When orthorhombic elemental iodine is calculated with r2SCAN+rVV10, the mean Bader charge (I) is 0.00 e.
When V2GeN (P63/mmc) is calculated with r²SCAN, the mean Bader charge (V) is 1.28 e, the mean Bader charge (Ge) is -0.82 e and the mean Bader charge (N) is -1.75 e.
We ran r²SCAN on Mg3Ag13 (P4mm) and found that its mean Bader charge (Mg) is 1.57 e and its mean Bader charge (Ag) is -0.36 e.
We ran r²SCAN on BaZnOSe (Cmcm, #63) and found that its mean Bader charge (Ba) is 1.51 e, its mean Bader charge (Zn) is 0.99 e, its mean Bader charge (O) is -1.39 e and its mean Bader charge (Se) is -1.12 e.
We ran r²SCAN on NiRuP4 (P2/m) and found that its mean Bader charge (Ni) is 0.22 e, its mean Bader charge (Ru) is 0.18 e and its mean Bader charge (P) is -0.10 e.
When cesium rubidium oxide (Cs11RbO3) (Pmn21, #31) is calculated with r2SCAN+rVV10, the mean Bader charge (Cs) is 0.49 e, the mean Bader charge (Rb) is -0.83 e and the mean Bader charge (O) is -1.45 e.
When Ag3TeSe (R32) is calculated with r²SCAN, the mean Bader charge (Ag) is 0.25 e, the mean Bader charge (Te) is -0.20 e and the mean Bader charge (Se) is -0.55 e.
When Ba3SrNi (Pm-3m) is calculated with r²SCAN, the mean Bader charge (Ba) is 0.76 e, the mean Bader charge (Sr) is -0.71 e and the mean Bader charge (Ni) is -1.56 e.
We ran r²SCAN on strontium copper phosphide (SrCu5P3) (Cmcm, #63) and found that its mean Bader charge (Sr) is 1.43 e, its mean Bader charge (Cu) is 0.24 e and its mean Bader charge (P) is -0.88 e.
We ran r2SCAN+rVV10 on C16H15BrN2S2 (P-1, #2) and found that its mean Bader charge (C) is 0.10 e, its mean Bader charge (H) is 0.04 e, its mean Bader charge (N) is -1.28 e, its mean Bader charge (S) is 0.19 e and its mean Bader charge (Br) is 0.01 e.
When tantalum niobium carbide (Ta5NbC6) (C2/m, #12) is calculated with r²SCAN, the mean Bader charge (Ta) is 2.02 e, the mean Bader charge (Nb) is 1.80 e and the mean Bader charge (C) is -1.98 e.
We ran r2SCAN+rVV10 on C8H14 (P21/c) and found that its mean Bader charge (C) is -0.03 e and its mean Bader charge (H) is 0.02 e.
When the Sr-Rh-Al compound SrRh2Al2 (P4/nmm, #129) is calculated with r²SCAN, the mean Bader charge (Sr) is 1.38 e, the mean Bader charge (Rh) is -2.28 e and the mean Bader charge (Al) is 1.60 e.
When K2UCl4F2 (P-1, #2) is calculated with r2SCAN+U, the mean Bader charge (K) is 0.89 e, the mean Bader charge (U) is 2.60 e, the mean Bader charge (Cl) is -0.74 e and the mean Bader charge (F) is -0.72 e.
We ran r²SCAN on the Mg-Zr-Ag compound Mg5ZrAg6 (Immm, #71) and found that its mean Bader charge (Mg) is 1.55 e, its mean Bader charge (Zr) is 1.43 e and its mean Bader charge (Ag) is -1.53 e.
We ran r²SCAN on AgGa2O2(PO4) (C2/c, #15) and found that its mean Bader charge (Ag) is 0.73 e, its mean Bader charge (Ga) is 2.03 e, its mean Bader charge (P) is 3.89 e and its mean Bader charge (O) is -1.45 e.
When the La-Mg-Ag compound LaMg6Ag4 (P-6m2, #187) is calculated with r²SCAN, the mean Bader charge (La) is 1.40 e, the mean Bader charge (Mg) is 1.39 e and the mean Bader charge (Ag) is -2.43 e.
We ran r2SCAN+rVV10 on cesium potassium palladium oxide (CsK2PdO2) (Pnnm, #58) and found that its mean Bader charge (Cs) is 0.78 e, its mean Bader charge (K) is 0.79 e, its mean Bader charge (Pd) is 0.05 e and its mean Bader charge (O) is -1.20 e.
When copper germanide (Cu7Ge3) (C2/m, #12) is calculated with r²SCAN, the mean Bader charge (Cu) is 0.05 e and the mean Bader charge (Ge) is -0.11 e.
When C12H17N3O2S (Pc, #7) is calculated with r2SCAN+rVV10, the mean Bader charge (C) is 0.28 e, the mean Bader charge (H) is 0.12 e, the mean Bader charge (O) is -1.19 e, the mean Bader charge (N) is -0.99 e and the mean Bader charge (S) is -0.10 e.
When the Ba-Mg compound BaMg (Imma, #74) is calculated with r²SCAN, the mean Bader charge (Ba) is 0.86 e and the mean Bader charge (Mg) is -0.86 e.
When the Hf-Sn compound Hf3Sn (Pm-3m, #221) is calculated with r²SCAN, the mean Bader charge (Hf) is 0.51 e and the mean Bader charge (Sn) is -1.54 e.
We ran r²SCAN on yttrium iridium telluride (Y4IrTe) (Pnma, #62) and found that its mean Bader charge (Y) is 1.24 e, its mean Bader charge (Ir) is -3.19 e and its mean Bader charge (Te) is -1.78 e.
When CuPdSe2 (Pmna) is calculated with r²SCAN, the mean Bader charge (Cu) is 0.51 e, the mean Bader charge (Pd) is 0.17 e and the mean Bader charge (Se) is -0.34 e.